At the r2SCAN level, Sc2SnTe3Se (R3m) shows an elastic shear modulus of 14 GPa and an elastic modulus of 35 GPa. At the r2SCAN level, Cu$_{2}$HgSiTeS$_{3}$ (#8) shows an elastic shear modulus of 27 GPa and an elastic modulus of 71 GPa. According to r2SCAN+rVV10, ScSbTe$_{3}$ (#15) has an elastic shear modulus of 18 GPa and an elastic modulus of 43 GPa. According to r2SCAN, K$_{8}$LiTe (#160) has an elastic shear modulus of 2 GPa and an elastic modulus of 6 GPa. At the r2SCAN+rVV10 level, MnZnAl$_{2}$Sb$_{2}$Te$_{2}$ (#160) shows an elastic shear modulus of 23 GPa and an elastic modulus of 60 GPa. According to r2SCAN, BaIr$_{2}$BeB (#107) has an elastic shear modulus of 53 GPa and an elastic modulus of 135 GPa. According to r2SCAN, FeCoAs$_{2}$ (#31) has an elastic shear modulus of 91 GPa and an elastic modulus of 220 GPa. At the r2SCAN level, Mg$_{2}$Al$_{3}$Si$_{5}$ (#123) shows an elastic shear modulus of 13 GPa and an elastic modulus of 38 GPa. At the r2SCAN level, HfMn$_{2}$Co$_{3}$Sb$_{3}$ (#44) shows an elastic shear modulus of 65 GPa and an elastic modulus of 164 GPa. According to r2SCAN+rVV10, Ca(IO$_{3}$)$_{2}$ (#4) has an elastic shear modulus of 20 GPa and an elastic modulus of 50 GPa. At the r2SCAN level, CaHfNi$_{2}$Sb$_{2}$ (#115) shows an elastic shear modulus of 64 GPa and an elastic modulus of 157 GPa. At the PBEsol level, Ti$_{4}$GeB$_{4}$N (#166) shows an elastic shear modulus of 184 GPa and an elastic modulus of 433 GPa. At the r2SCAN level, Sc3VO (P4/mmm) shows an elastic shear modulus of 58 GPa and an elastic modulus of 145 GPa. According to r2SCAN, Sr2Ti2O5 (P42/mmc) has an elastic shear modulus of 90 GPa and an elastic modulus of 225 GPa. According to r2SCAN+rVV10, Sc$_{2}$BiTe (#57) has an elastic shear modulus of 40 GPa and an elastic modulus of 101 GPa. According to r2SCAN, Rb$_{8}$AuIn$_{11}$ (#176) has an elastic shear modulus of 8 GPa and an elastic modulus of 21 GPa. According to r2SCAN, Rb$_{2}$KBi$_{3}$O$_{9}$ (#123) has an elastic shear modulus of 81 GPa and an elastic modulus of 194 GPa. According to r2SCAN+rVV10, Hg$_{3}$TeO$_{6}$ (#230) has an elastic shear modulus of 23 GPa and an elastic modulus of 64 GPa. According to r2SCAN+rVV10, TaCuRb$_{2}$Te$_{4}$ (Fddd) has an elastic shear modulus of 5.9 GPa and an elastic modulus of 16 GPa. According to r2SCAN, GaN (#160) has an elastic shear modulus of 114 GPa and an elastic modulus of 286 GPa. Measurements on GaN (P63mc) find a shear modulus of 118 GPa and a Young's modulus of 308 GPa (single crystal). According to r2SCAN, YGe$_{2}$Si$_{6}$O (#166) has an elastic shear modulus of 67 GPa and an elastic modulus of 163 GPa. According to r2SCAN, TiSnF$_{6}$ (#148) has an elastic shear modulus of 9 GPa and an elastic modulus of 21 GPa. At the r2SCAN+rVV10 level, TiNb2 (Fmmm) shows an elastic shear modulus of 41 GPa and an elastic modulus of 112 GPa. According to r2SCAN, Ca$_{2}$AgAuTi$_{4}$O$_{12}$ (#137) has an elastic shear modulus of 108 GPa and an elastic modulus of 274 GPa. According to r2SCAN, orthorhombic PtGe has an elastic shear modulus of 63 GPa and an elastic modulus of 167 GPa. At the r2SCAN level, TiSe (#194) shows an elastic shear modulus of 82 GPa and an elastic modulus of 201 GPa. At the r2SCAN level, Mg$_{2}$Pt$_{3}$O$_{8}$ (#160) shows an elastic shear modulus of 51 GPa and an elastic modulus of 134 GPa. According to r2SCAN+rVV10, KAcS2 (I41/amd) has an elastic shear modulus of 25 GPa and an elastic modulus of 63 GPa. According to r2SCAN+U, double perovskite Ba2NiMoO6 (Fm-3m) has an elastic shear modulus of 77 GPa and an elastic modulus of 195 GPa. At the r2SCAN level, Tb$_{2}$Au$_{2}$Sn (#127) shows an elastic shear modulus of 37 GPa and an elastic modulus of 99 GPa. According to r2SCAN+rVV10, Ag$_{2}$MgSnTe$_{4}$ (#82) has an elastic shear modulus of 13 GPa and an elastic modulus of 34 GPa. At the r2SCAN level, Ge$_{3}$Sb$_{4}$Se$_{9}$S$_{3}$ (#161) shows an elastic shear modulus of 18 GPa and an elastic modulus of 43 GPa.